Relaxed structures from a DFT study of these cases:
- H2 adsorbed on a full inhibitor layer of trimethoxy(phenyl)silane (bound by SiPh(OMe)3 + H* → SiC8H11O2* + CH4O; 1.8 per nm²) on amorphous Al2O3 with 7.2 OH per nm²
- the reaction C8H11O3Si* + H2 → C8H12O3Si + H* at a full inhibitor layer of trimethoxy(phenyl)silane (bound by SiPh(OMe)3 + H* → SiC8H11O2* + CH4O; 1.8 per nm²) on amorphous Al2O3 with 7.2 OH per nm²
- the reaction C8H11O2Si* + H2 → C8H12O2Si + H* at a full inhibitor layer of trimethoxy(phenyl)silane (bound by SiPh(OMe)3 + H* → SiC8H11O2* + CH4O; 1.8 per nm²) on amorphous Al2O3 with 7.2 OH per nm²

They can include metastable forms and reference structures, such as a clean host or a free molecule. Learned potentials proposed many of the starting structures, and made any amorphous part.

A slab (Al36C16H34O65Si2), relaxed in r2SCAN+rVV10 with the first 52 atoms held:
153
Lattice="10.3634 0 0 -0.0736 10.699 0 0 0 32.5" pbc="T T F"
H 0.559 4.656 6
H 9.607 0.713 6.199
H 5.632 10.403 6.731
O 0.467 5.129 6.829
O 9.748 10.666 6.761
H 9.216 6.821 7.071
O 5.081 10.394 7.52
H 5.85 3.325 7.611
H 1.074 0.032 7.696
O 8.667 6.339 7.703
O 9.895 2.857 7.856
O 7.309 9.059 7.923
O 7.394 1.112 8.008
O 5.21 2.731 8.013
O 2.407 3.369 8.13
Al 9.449 4.684 8.081
Al 1.776 5.05 8.104
O 2.843 6.349 8.106
Al 8.641 10.293 8.097
O 1.708 0.529 8.281
Al 1.059 2.227 8.485
Al 5.694 1.061 8.626
O 7.882 4.029 8.639
O 9.609 8.793 8.656
Al 8.473 2.212 8.85
Al 5.698 9.097 8.78
Al 8.071 7.672 8.858
O 3.776 9.044 9.201
Al 3.864 3.176 9.336
O 0.419 4.942 9.326
O 9.387 0.712 9.424
Al 3.141 7.388 9.432
O 4.031 1.361 9.509
O 6.329 7.542 9.528
Al 2.936 10.63 9.5
O 5.972 10.427 9.972
Al 6.879 4.149 10.114
O 0.801 2.328 10.245
O 5.134 4.168 10.174
Al 10.305 8.272 10.16
O 1.593 7.613 10.329
O 9.011 7.104 10.36
O 7.605 2.534 10.503
O 2.728 4.054 10.619
Al 0.226 0.58 10.739
O 4.096 6.629 10.674
Al 0.954 4.024 10.781
O 1.936 10.629 10.955
O 7.274 5.504 11.122
Al 5.875 6.843 11.183
O 9.971 9.604 11.252
Al 4.009 4.947 11.604
Al 5.885 10.12 11.641
Al 8.891 5.934 11.699
O 10.046 4.541 11.946
Al 8.015 1.815 12.089
Al 1.99 7.265 12.082
O 9.742 1.324 12.215
O 6.366 8.45 12.197
O 4.387 10.529 12.501
O 6.885 0.552 12.58
O 2.474 5.646 12.563
O 5.237 5.969 12.619
O 0.268 7.418 12.655
Al 2.551 10.393 12.693
O 4.514 3.567 12.771
Al 10.093 9.12 12.893
O 2.726 8.532 13.07
O 7.643 3.122 13.189
O 2.307 1.421 13.335
O 8.6 5.919 13.507
O 0.874 10.22 13.537
Al 0.394 1.199 13.718
Al 3.493 2.586 13.835
Al 6.014 3.332 13.785
Al 9.651 4.35 13.799
Al 7.061 8.507 13.88
O 8.809 8.597 13.934
Al 5.353 0.231 14.04
O 0.288 2.911 14.339
Al 2.258 5.353 14.308
Al 5.124 6.139 14.323
Al 9.95 7.033 14.44
O 5.075 1.906 14.49
O 0.534 5.503 14.51
H 1.223 3.25 14.663
O 2.618 3.739 14.795
O 6.482 7.146 14.812
O 6.623 9.993 14.801
O 9.407 0.918 14.944
O 6.041 4.714 14.919
O 3.487 6.567 14.862
Al 2.83 8.32 14.941
O 3.886 9.966 14.909
Al 7.634 5.631 15.101
O 0.967 8.032 15.185
O 8.651 4.142 15.354
Al 8.04 10.659 15.684
Al 9.159 2.512 15.859
O 8.853 6.75 15.933
H 3.874 10.179 15.856
H 0.807 8.241 16.119
H 8.575 7.612 16.319
O 7.618 1.569 16.385
O 2.98 8.448 16.705
O 8.541 9.404 16.77
H 2.143 1.175 17.043
H 6.921 1.785 17.015
H 0.686 5.282 16.963
H 3.485 3.224 17.061
O 10.228 2.555 17.2
H 9.401 9.528 17.19
H 2.368 5.589 17.449
C 3.09 1.182 17.576
C 3.841 2.353 17.596
C 1.356 5.4 17.821
H 8.883 5.497 17.98
Si 2.578 9.086 18.103
O 0.927 9.203 18.123
C 3.514 0.034 18.266
C 5.035 2.402 18.312
H 4.338 6.923 18.334
H 5.61 3.323 18.354
H 1.039 6.274 18.4
O 1.377 4.244 18.644
Si 0.177 3.131 18.659
C 8.421 5.023 18.841
H 6.863 6.499 18.948
C 4.721 0.106 18.975
C 5.474 1.275 19.005
H 9.594 8.821 19.225
C 3.971 7.111 19.348
C 8.989 3.865 19.392
C 7.274 5.593 19.384
O 3.007 8.149 19.368
C 0.202 9.298 19.364
H 4.997 9.936 19.524
H 6.396 1.318 19.575
O 0.706 1.92 19.618
H 0.064 10.348 19.624
H 3.523 6.192 19.732
H 4.815 7.389 19.986
H 0.735 8.776 20.16
H 2.598 2.481 20.27
C 8.362 3.299 20.508
C 6.665 5.009 20.491
C 1.663 2.067 20.656
H 5.77 5.445 20.918
H 8.784 2.405 20.956
C 7.21 3.859 21.05
H 1.86 1.077 21.072
H 1.288 2.718 21.451
H 6.737 3.401 21.911

A slab (Al36C16H36O65Si2), relaxed in r2SCAN+rVV10 with the first 52 atoms held:
155
Lattice="10.3634 0 0 -0.0736 10.699 0 0 0 32.5" pbc="T T F"
H 0.559 4.656 6
H 9.607 0.713 6.199
H 5.632 10.403 6.731
O 0.467 5.129 6.829
O 9.748 10.666 6.761
H 9.216 6.821 7.071
O 5.081 10.394 7.52
H 5.85 3.325 7.611
H 1.074 0.032 7.696
O 8.667 6.339 7.703
O 9.895 2.857 7.856
O 7.309 9.059 7.923
O 7.394 1.112 8.008
O 5.21 2.731 8.013
O 2.407 3.369 8.13
Al 9.449 4.684 8.081
Al 1.776 5.05 8.104
O 2.843 6.349 8.106
Al 8.641 10.293 8.097
O 1.708 0.529 8.281
Al 1.059 2.227 8.485
Al 5.694 1.061 8.626
O 7.882 4.029 8.639
O 9.609 8.793 8.656
Al 8.473 2.212 8.85
Al 5.698 9.097 8.78
Al 8.071 7.672 8.858
O 3.776 9.044 9.201
Al 3.864 3.176 9.336
O 0.419 4.942 9.326
O 9.387 0.712 9.424
Al 3.141 7.388 9.432
O 4.031 1.361 9.509
O 6.329 7.542 9.528
Al 2.936 10.63 9.5
O 5.972 10.427 9.972
Al 6.879 4.149 10.114
O 0.801 2.328 10.245
O 5.134 4.168 10.174
Al 10.305 8.272 10.16
O 1.593 7.613 10.329
O 9.011 7.104 10.36
O 7.605 2.534 10.503
O 2.728 4.054 10.619
Al 0.226 0.58 10.739
O 4.096 6.629 10.674
Al 0.954 4.024 10.781
O 1.936 10.629 10.955
O 7.274 5.504 11.122
Al 5.875 6.843 11.183
O 9.971 9.604 11.252
Al 4.009 4.947 11.604
Al 5.884 10.12 11.642
Al 8.89 5.933 11.698
O 10.047 4.542 11.946
Al 8.014 1.815 12.089
Al 1.992 7.269 12.083
O 9.742 1.324 12.215
O 6.367 8.45 12.194
O 4.386 10.528 12.504
O 6.885 0.551 12.58
O 2.474 5.648 12.561
O 5.237 5.967 12.617
O 0.273 7.424 12.661
Al 2.55 10.392 12.695
O 4.514 3.567 12.771
Al 10.093 9.123 12.894
O 2.729 8.532 13.077
O 7.64 3.12 13.19
O 2.305 1.421 13.334
O 8.603 5.921 13.506
O 0.873 10.221 13.54
Al 0.393 1.201 13.718
Al 3.492 2.585 13.833
Al 6.012 3.33 13.786
Al 9.655 4.355 13.8
Al 7.063 8.508 13.876
O 8.811 8.6 13.938
Al 5.351 0.229 14.043
O 0.288 2.913 14.342
Al 2.258 5.356 14.304
Al 5.126 6.138 14.32
Al 9.955 7.039 14.445
O 5.072 1.905 14.49
O 0.536 5.508 14.51
H 1.227 3.253 14.661
O 2.613 3.74 14.787
O 6.485 7.143 14.799
O 6.622 9.991 14.8
O 9.406 0.921 14.946
O 6.041 4.713 14.918
O 3.49 6.563 14.861
O 3.883 9.966 14.917
Al 2.837 8.316 14.951
Al 7.633 5.633 15.095
O 0.975 8.033 15.201
O 8.651 4.146 15.353
Al 8.038 10.662 15.681
Al 9.15 2.515 15.858
O 8.851 6.75 15.934
H 3.877 10.186 15.863
H 0.815 8.239 16.137
H 8.573 7.609 16.323
O 7.604 1.572 16.373
O 3.013 8.421 16.718
O 8.551 9.416 16.772
H 0.479 5.256 16.947
H 2.066 1.135 17.034
H 6.906 1.786 17.002
H 3.332 3.234 17.012
O 10.195 2.557 17.219
H 9.418 9.54 17.178
H 2.16 5.661 17.35
C 3.728 2.382 17.548
H 5.639 8.204 17.469
C 3.021 1.183 17.552
H 6.336 8.427 17.614
C 1.174 5.438 17.77
H 8.69 5.421 18.03
Si 2.615 9.085 18.107
O 0.956 9.169 18.107
C 3.497 0.06 18.248
C 4.93 2.481 18.242
H 5.475 3.421 18.259
H 0.836 6.319 18.327
H 4.017 6.61 18.459
O 1.284 4.318 18.636
Si 0.139 3.144 18.674
C 4.709 0.185 18.942
C 5.42 1.381 18.944
C 8.285 4.928 18.909
H 6.645 6.308 19.062
H 9.631 8.814 19.232
C 0.229 9.318 19.341
C 8.938 3.808 19.445
C 3.683 6.937 19.448
O 3.112 8.233 19.401
H 6.346 1.465 19.503
C 7.128 5.436 19.49
H 5.019 10.034 19.495
H 0.072 10.378 19.547
O 0.738 1.96 19.624
H 2.959 6.213 19.828
H 4.543 6.969 20.119
H 2.652 2.486 20.232
H 0.775 8.855 20.166
C 8.387 3.219 20.59
C 6.595 4.827 20.623
C 1.698 2.156 20.65
H 8.876 2.354 21.027
H 5.689 5.213 21.077
H 1.845 1.201 21.158
C 7.227 3.719 21.172
H 1.356 2.897 21.38
H 6.814 3.242 22.054

A slab (Al36C16H36O65Si2), relaxed in r2SCAN+rVV10 with the first 52 atoms held:
155
Lattice="10.3634 0 0 -0.0736 10.699 0 0 0 32.5" pbc="T T F"
H 0.559 4.656 6
H 9.607 0.713 6.199
H 5.632 10.403 6.731
O 0.467 5.129 6.829
O 9.748 10.666 6.761
H 9.216 6.821 7.071
O 5.081 10.394 7.52
H 5.85 3.325 7.611
H 1.074 0.032 7.696
O 8.667 6.339 7.703
O 9.895 2.857 7.856
O 7.309 9.059 7.923
O 7.394 1.112 8.008
O 5.21 2.731 8.013
O 2.407 3.369 8.13
Al 9.449 4.684 8.081
Al 1.776 5.05 8.104
O 2.843 6.349 8.106
Al 8.641 10.293 8.097
O 1.708 0.529 8.281
Al 1.059 2.227 8.485
Al 5.694 1.061 8.626
O 7.882 4.029 8.639
O 9.609 8.793 8.656
Al 8.473 2.212 8.85
Al 5.698 9.097 8.78
Al 8.071 7.672 8.858
O 3.776 9.044 9.201
Al 3.864 3.176 9.336
O 0.419 4.942 9.326
O 9.387 0.712 9.424
Al 3.141 7.388 9.432
O 4.031 1.361 9.509
O 6.329 7.542 9.528
Al 2.936 10.63 9.5
O 5.972 10.427 9.972
Al 6.879 4.149 10.114
O 0.801 2.328 10.245
O 5.134 4.168 10.174
Al 10.305 8.272 10.16
O 1.593 7.613 10.329
O 9.011 7.104 10.36
O 7.605 2.534 10.503
O 2.728 4.054 10.619
Al 0.226 0.58 10.739
O 4.096 6.629 10.674
Al 0.954 4.024 10.781
O 1.936 10.629 10.955
O 7.274 5.504 11.122
Al 5.875 6.843 11.183
O 9.971 9.604 11.252
Al 4.009 4.947 11.604
Al 5.884 10.118 11.642
Al 8.888 5.933 11.699
O 10.045 4.539 11.944
Al 8.012 1.812 12.087
Al 1.992 7.274 12.084
O 9.742 1.322 12.223
O 6.368 8.446 12.192
O 4.386 10.523 12.51
O 6.887 0.548 12.578
O 2.474 5.652 12.554
O 5.237 5.964 12.617
O 0.272 7.429 12.66
Al 2.548 10.389 12.697
O 4.514 3.565 12.771
Al 10.091 9.127 12.893
O 2.729 8.532 13.084
O 7.634 3.115 13.185
O 2.304 1.419 13.336
O 8.602 5.927 13.504
O 0.872 10.221 13.543
Al 0.396 1.202 13.727
Al 3.492 2.583 13.83
Al 6.012 3.328 13.788
Al 9.655 4.355 13.795
Al 7.064 8.499 13.872
O 8.812 8.612 13.943
Al 5.347 0.224 14.048
Al 2.26 5.36 14.294
Al 5.13 6.133 14.321
O 0.288 2.912 14.357
Al 9.954 7.041 14.442
O 5.067 1.902 14.493
O 0.537 5.509 14.491
H 1.235 3.257 14.655
O 2.608 3.742 14.773
O 6.488 7.138 14.801
O 6.62 9.982 14.79
O 6.041 4.708 14.926
O 3.493 6.561 14.859
O 3.879 9.962 14.932
O 9.425 0.917 14.98
Al 2.839 8.312 14.963
Al 7.638 5.636 15.112
O 0.979 8.03 15.204
O 8.647 4.141 15.329
Al 8.038 10.645 15.672
Al 9.12 2.516 15.86
O 8.867 6.746 15.926
H 3.872 10.191 15.876
H 0.82 8.221 16.142
O 7.554 1.56 16.317
H 8.583 7.581 16.356
O 3.007 8.395 16.737
H 0.581 5.237 16.777
O 8.519 9.414 16.793
H 6.829 1.751 16.923
H 2.967 3.238 17.041
H 1.891 1.033 17.114
H 2.266 5.605 17.221
H 9.364 9.527 17.241
O 10.01 2.622 17.326
H 5.458 8.422 17.287
H 6.177 8.584 17.4
C 3.46 2.421 17.547
C 2.866 1.166 17.58
H 7.45 3.896 17.648
C 1.253 5.459 17.608
H 5.836 5.716 18.022
H 0.923 6.397 18.067
Si 2.674 9.083 18.132
C 3.486 0.087 18.228
C 4.684 2.624 18.174
H 5.135 3.608 18.168
O 1.015 9.143 18.185
C 7.683 4.664 18.378
O 1.273 4.408 18.567
C 6.762 5.686 18.588
Si 10.306 3.447 18.665
C 5.314 1.573 18.835
C 4.721 0.314 18.854
H 3.612 6.331 18.913
C 8.904 4.623 19.061
H 0.316 0.001 19.34
H 6.256 1.739 19.349
O 3.289 8.321 19.435
H 9.722 9.15 19.4
C 0.347 9.612 19.366
H 5.138 10.196 19.371
C 7.029 6.682 19.52
C 3.243 6.937 19.745
H 6.316 7.483 19.676
O 0.26 2.401 19.875
C 9.143 5.635 20
H 2.226 6.613 19.98
C 8.217 6.643 20.24
H 2.282 2.678 20.29
H 0.898 9.321 20.265
H 10.085 5.645 20.543
H 3.879 6.765 20.615
C 1.332 2.5 20.8
H 8.428 7.409 20.978
H 1.392 1.556 21.345
H 1.158 3.307 21.518

A slab (Al36C16H34O65Si2), relaxed in r2SCAN+rVV10 with the first 52 atoms held:
153
Lattice="10.3634 0 0 -0.0736 10.699 0 0 0 32.5" pbc="T T F"
H 0.559 4.656 6
H 9.607 0.713 6.199
H 5.632 10.403 6.731
O 0.467 5.129 6.829
O 9.748 10.666 6.761
H 9.216 6.821 7.071
O 5.081 10.394 7.52
H 5.85 3.325 7.611
H 1.074 0.032 7.696
O 8.667 6.339 7.703
O 9.895 2.857 7.856
O 7.309 9.059 7.923
O 7.394 1.112 8.008
O 5.21 2.731 8.013
O 2.407 3.369 8.13
Al 9.449 4.684 8.081
Al 1.776 5.05 8.104
O 2.843 6.349 8.106
Al 8.641 10.293 8.097
O 1.708 0.529 8.281
Al 1.059 2.227 8.485
Al 5.694 1.061 8.626
O 7.882 4.029 8.639
O 9.609 8.793 8.656
Al 8.473 2.212 8.85
Al 5.698 9.097 8.78
Al 8.071 7.672 8.858
O 3.776 9.044 9.201
Al 3.864 3.176 9.336
O 0.419 4.942 9.326
O 9.387 0.712 9.424
Al 3.141 7.388 9.432
O 4.031 1.361 9.509
O 6.329 7.542 9.528
Al 2.936 10.63 9.5
O 5.972 10.427 9.972
Al 6.879 4.149 10.114
O 0.801 2.328 10.245
O 5.134 4.168 10.174
Al 10.305 8.272 10.16
O 1.593 7.613 10.329
O 9.011 7.104 10.36
O 7.605 2.534 10.503
O 2.728 4.054 10.619
Al 0.226 0.58 10.739
O 4.096 6.629 10.674
Al 0.954 4.024 10.781
O 1.936 10.629 10.955
O 7.274 5.504 11.122
Al 5.875 6.843 11.183
O 9.971 9.604 11.252
Al 4.009 4.947 11.604
Al 5.884 10.119 11.641
Al 8.891 5.934 11.699
O 10.047 4.542 11.947
Al 8.013 1.815 12.09
Al 1.991 7.265 12.082
O 9.741 1.324 12.214
O 6.366 8.45 12.197
O 4.386 10.53 12.5
O 6.883 0.552 12.581
O 2.474 5.646 12.564
O 5.237 5.969 12.619
O 0.269 7.419 12.656
Al 2.551 10.393 12.693
O 4.512 3.568 12.772
Al 10.094 9.121 12.893
O 2.727 8.532 13.07
O 7.639 3.12 13.189
O 2.306 1.422 13.334
O 8.601 5.92 13.507
O 0.875 10.221 13.537
Al 0.394 1.2 13.717
Al 3.492 2.586 13.836
Al 6.012 3.333 13.785
Al 9.655 4.354 13.8
Al 7.061 8.509 13.88
O 8.81 8.598 13.934
Al 5.355 0.233 14.038
O 0.289 2.912 14.339
Al 2.26 5.354 14.309
Al 5.125 6.141 14.323
Al 9.952 7.036 14.441
O 5.073 1.907 14.49
O 0.536 5.506 14.512
H 1.225 3.251 14.664
O 2.617 3.739 14.796
O 6.483 7.147 14.812
O 6.623 9.994 14.802
O 9.407 0.918 14.943
O 6.042 4.715 14.919
O 3.489 6.568 14.862
Al 2.831 8.321 14.94
O 3.884 9.968 14.907
Al 7.635 5.632 15.099
O 0.968 8.035 15.186
O 8.652 4.143 15.352
Al 8.04 10.66 15.684
Al 9.159 2.513 15.856
O 8.853 6.752 15.932
H 3.872 10.183 15.853
H 0.807 8.248 16.119
H 8.576 7.613 16.319
O 7.617 1.571 16.381
O 2.982 8.448 16.704
O 8.542 9.406 16.77
H 6.919 1.786 17.011
H 0.686 5.285 16.97
H 2.132 1.177 17.058
H 3.471 3.229 17.076
O 10.226 2.554 17.199
H 9.4 9.531 17.194
H 2.367 5.585 17.462
C 3.084 1.183 17.584
C 3.832 2.355 17.604
C 1.353 5.4 17.831
H 8.879 5.499 17.984
Si 2.58 9.084 18.103
O 0.929 9.199 18.123
C 3.514 0.032 18.265
C 5.031 2.403 18.312
H 4.35 6.929 18.337
H 5.604 3.325 18.355
H 1.037 6.273 18.411
Si 0.168 3.128 18.66
O 1.368 4.242 18.652
C 8.415 5.024 18.843
C 4.726 0.103 18.965
C 5.478 1.273 18.994
H 6.865 6.506 18.954
H 9.608 8.78 19.231
C 3.979 7.116 19.35
C 8.979 3.861 19.39
C 7.27 5.597 19.386
O 3.009 8.147 19.368
C 0.201 9.287 19.363
H 5.008 9.931 19.507
H 6.404 1.314 19.557
O 0.695 1.915 19.618
H 0.033 10.336 19.611
H 3.535 6.193 19.734
H 4.819 7.398 19.99
H 0.75 8.792 20.165
H 2.593 2.445 20.277
C 8.346 3.292 20.502
C 6.657 5.01 20.49
C 1.643 2.068 20.664
H 8.765 2.395 20.948
H 5.765 5.449 20.919
C 7.196 3.856 21.045
H 1.808 1.087 21.113
H 1.277 2.754 21.435
H 6.719 3.396 21.903

A slab (Al36C8H24O63Si), relaxed in r2SCAN+rVV10 with the first 52 atoms held:
132
Lattice="10.3634 0 0 -0.0736 10.699 0 0 0 32.5" pbc="T T F"
H 0.559 4.656 6
H 9.607 0.713 6.199
H 5.632 10.403 6.731
O 0.467 5.129 6.829
O 9.748 10.666 6.761
H 9.216 6.821 7.071
O 5.081 10.394 7.52
H 5.85 3.325 7.611
H 1.074 0.032 7.696
O 8.667 6.339 7.703
O 9.895 2.857 7.856
O 7.309 9.059 7.923
O 7.394 1.112 8.008
O 5.21 2.731 8.013
O 2.407 3.369 8.13
Al 9.449 4.684 8.081
Al 1.776 5.05 8.104
O 2.843 6.349 8.106
Al 8.641 10.293 8.097
O 1.708 0.529 8.281
Al 1.059 2.227 8.485
Al 5.694 1.061 8.626
O 7.882 4.029 8.639
O 9.609 8.793 8.656
Al 8.473 2.212 8.85
Al 5.698 9.097 8.78
Al 8.071 7.672 8.858
O 3.776 9.044 9.201
Al 3.864 3.176 9.336
O 0.419 4.942 9.326
O 9.387 0.712 9.424
Al 3.141 7.388 9.432
O 4.031 1.361 9.509
O 6.329 7.542 9.528
Al 2.936 10.63 9.5
O 5.972 10.427 9.972
Al 6.879 4.149 10.114
O 0.801 2.328 10.245
O 5.134 4.168 10.174
Al 10.305 8.272 10.16
O 1.593 7.613 10.329
O 9.011 7.104 10.36
O 7.605 2.534 10.503
O 2.728 4.054 10.619
Al 0.226 0.58 10.739
O 4.096 6.629 10.674
Al 0.954 4.024 10.781
O 1.936 10.629 10.955
O 7.274 5.504 11.122
Al 5.875 6.843 11.183
O 9.971 9.604 11.252
Al 4.009 4.947 11.604
Al 5.891 10.121 11.642
Al 8.89 5.936 11.705
O 10.053 4.544 11.955
Al 8.02 1.815 12.086
Al 1.99 7.265 12.082
O 9.75 1.329 12.217
O 6.372 8.444 12.186
O 4.389 10.531 12.499
O 6.895 0.553 12.572
O 2.474 5.645 12.566
O 5.231 5.975 12.621
O 0.265 7.422 12.656
Al 2.554 10.391 12.689
O 4.514 3.567 12.77
Al 10.094 9.125 12.896
O 2.738 8.527 13.064
O 7.645 3.114 13.189
O 2.303 1.428 13.322
O 8.605 5.933 13.515
O 0.884 10.22 13.53
Al 0.407 1.201 13.716
Al 3.49 2.588 13.83
Al 6.017 3.325 13.782
Al 9.663 4.366 13.809
Al 7.059 8.49 13.866
Al 5.334 0.227 14.046
O 8.81 8.628 13.956
Al 2.265 5.349 14.309
Al 5.129 6.13 14.328
O 0.284 2.906 14.379
Al 9.955 7.038 14.442
O 5.063 1.906 14.494
O 0.546 5.513 14.524
H 1.237 3.25 14.687
O 2.607 3.729 14.797
O 6.484 7.141 14.816
O 6.604 9.973 14.771
O 9.428 0.891 14.944
O 6.047 4.705 14.905
O 3.488 6.557 14.881
Al 2.845 8.327 14.937
O 3.866 9.992 14.907
Al 7.631 5.63 15.14
O 0.979 8.043 15.166
O 8.658 4.15 15.342
Al 8.024 10.649 15.633
Al 9.141 2.504 15.814
O 8.873 6.769 15.926
H 3.861 10.084 15.876
H 0.797 8.429 16.032
O 7.546 1.581 16.227
H 8.586 7.613 16.334
O 3.019 8.614 16.689
H 6.872 1.889 16.839
O 8.452 9.435 16.801
O 9.995 2.536 17.314
H 0.612 5.518 17.278
H 2.89 7.902 17.314
H 1.87 4.321 17.644
H 8.915 9.701 17.599
H 6.33 6.885 17.876
H 4.354 5.388 17.973
C 1.187 5.054 18.087
C 6.456 5.832 18.114
C 5.343 4.998 18.185
H 8.587 5.971 18.307
C 7.726 5.316 18.362
C 5.502 3.664 18.543
H 4.633 3.022 18.633
H 1.772 5.823 18.598
Si 9.652 3.241 18.712
C 7.921 3.964 18.668
C 6.777 3.159 18.786
O 0.337 4.451 19.049
H 6.889 2.117 19.081
O 9.726 2.113 19.891
C 9.581 2.454 21.262
H 8.631 2.967 21.447
H 0.035 3.099 21.592
H 9.599 1.532 21.843

A molecule (C8H12O2Si), relaxed in r2SCAN+rVV10:
23
C8H12O2Si
Si -0.535 -0.872 -0.861
C 1.989 -0.015 0.064
C 2.937 0.906 0.488
C 2.607 2.255 0.563
C 1.33 2.677 0.213
C 0.384 1.753 -0.212
C 0.697 0.392 -0.295
H 2.256 -1.066 0.013
H 3.932 0.575 0.763
H 3.346 2.976 0.894
H 1.072 3.728 0.273
H -0.613 2.086 -0.478
C -0.718 -2.088 1.523
O -0.529 -2.186 0.117
H -0.604 -3.084 1.948
H -1.718 -1.713 1.761
H 0.022 -1.421 1.976
C -3.166 -0.723 -1.33
O -1.978 -0.096 -0.87
H -3.047 -1.096 -2.352
H -3.446 -1.559 -0.683
H -3.966 0.016 -1.318
H -0.252 -1.444 -2.197

A slab (Al36C16H36O65Si2), relaxed in r2SCAN+rVV10 with the first 52 atoms held:
155
Lattice="10.3634 0 0 -0.0736 10.699 0 0 0 32.5" pbc="T T F"
H 0.559 4.656 6
H 9.607 0.713 6.199
H 5.632 10.403 6.731
O 0.467 5.129 6.829
O 9.748 10.666 6.761
H 9.216 6.821 7.071
O 5.081 10.394 7.52
H 5.85 3.325 7.611
H 1.074 0.032 7.696
O 8.667 6.339 7.703
O 9.895 2.857 7.856
O 7.309 9.059 7.923
O 7.394 1.112 8.008
O 5.21 2.731 8.013
O 2.407 3.369 8.13
Al 9.449 4.684 8.081
Al 1.776 5.05 8.104
O 2.843 6.349 8.106
Al 8.641 10.293 8.097
O 1.708 0.529 8.281
Al 1.059 2.227 8.485
Al 5.694 1.061 8.626
O 7.882 4.029 8.639
O 9.609 8.793 8.656
Al 8.473 2.212 8.85
Al 5.698 9.097 8.78
Al 8.071 7.672 8.858
O 3.776 9.044 9.201
Al 3.864 3.176 9.336
O 0.419 4.942 9.326
O 9.387 0.712 9.424
Al 3.141 7.388 9.432
O 4.031 1.361 9.509
O 6.329 7.542 9.528
Al 2.936 10.63 9.5
O 5.972 10.427 9.972
Al 6.879 4.149 10.114
O 0.801 2.328 10.245
O 5.134 4.168 10.174
Al 10.305 8.272 10.16
O 1.593 7.613 10.329
O 9.011 7.104 10.36
O 7.605 2.534 10.503
O 2.728 4.054 10.619
Al 0.226 0.58 10.739
O 4.096 6.629 10.674
Al 0.954 4.024 10.781
O 1.936 10.629 10.955
O 7.274 5.504 11.122
Al 5.875 6.843 11.183
O 9.971 9.604 11.252
Al 4.009 4.947 11.604
Al 5.884 10.12 11.642
Al 8.89 5.933 11.699
O 10.047 4.542 11.946
Al 8.014 1.815 12.089
Al 1.992 7.27 12.083
O 9.742 1.324 12.215
O 6.368 8.45 12.194
O 4.387 10.527 12.504
O 6.887 0.551 12.58
O 2.472 5.648 12.559
O 5.236 5.966 12.617
O 0.272 7.424 12.662
Al 2.55 10.391 12.696
O 4.514 3.566 12.77
Al 10.092 9.123 12.894
O 2.729 8.532 13.078
O 7.641 3.12 13.19
O 2.304 1.421 13.333
O 8.603 5.922 13.506
O 0.873 10.221 13.54
Al 0.393 1.201 13.719
Al 3.492 2.584 13.832
Al 6.012 3.329 13.785
Al 9.654 4.354 13.8
Al 7.062 8.508 13.876
O 8.811 8.601 13.94
Al 5.35 0.228 14.043
O 0.287 2.912 14.343
Al 2.257 5.356 14.301
Al 5.125 6.136 14.32
Al 9.955 7.04 14.447
O 5.072 1.905 14.489
O 0.535 5.508 14.509
H 1.227 3.253 14.659
O 2.61 3.739 14.783
O 6.485 7.142 14.799
O 6.621 9.99 14.8
O 9.406 0.92 14.947
O 6.042 4.712 14.918
O 3.49 6.561 14.858
O 3.879 9.969 14.916
Al 2.84 8.315 14.952
Al 7.633 5.633 15.094
O 0.977 8.032 15.205
O 8.651 4.146 15.353
Al 8.037 10.66 15.681
Al 9.148 2.514 15.859
O 8.85 6.749 15.935
H 3.871 10.191 15.862
H 0.82 8.235 16.142
H 8.572 7.608 16.325
O 7.602 1.571 16.371
O 3.026 8.414 16.718
O 8.547 9.414 16.775
H 0.445 5.235 16.934
H 2.048 1.122 17.038
H 6.903 1.785 17
H 3.283 3.239 17.003
O 10.188 2.556 17.224
H 9.409 9.54 17.19
H 2.116 5.678 17.338
C 3.008 1.183 17.546
C 3.696 2.392 17.536
H 5.638 8.148 17.504
H 6.338 8.369 17.635
C 1.133 5.44 17.757
H 8.645 5.391 18.044
O 0.98 9.149 18.117
Si 2.64 9.084 18.108
C 3.506 0.068 18.237
C 4.904 2.509 18.217
H 5.436 3.456 18.226
H 0.774 6.32 18.302
H 3.962 6.549 18.509
O 1.262 4.331 18.636
Si 0.133 3.143 18.679
C 4.723 0.21 18.919
C 5.416 1.417 18.914
C 8.256 4.896 18.93
H 6.601 6.256 19.1
H 9.655 8.818 19.248
O 3.173 8.257 19.404
C 0.258 9.315 19.351
H 6.345 1.516 19.467
C 8.93 3.786 19.463
C 7.101 5.392 19.525
C 3.617 6.913 19.481
H 5.051 10.065 19.468
O 0.75 1.964 19.623
H 0.109 10.378 19.55
H 2.817 6.258 19.834
H 2.658 2.529 20.216
H 4.447 6.874 20.188
H 0.802 8.854 20.178
C 1.72 2.163 20.64
C 8.401 3.196 20.617
C 6.589 4.781 20.666
H 1.901 1.202 21.124
H 8.906 2.339 21.052
H 5.685 5.157 21.129
C 7.242 3.683 21.212
H 1.367 2.878 21.391
H 6.846 3.205 22.1
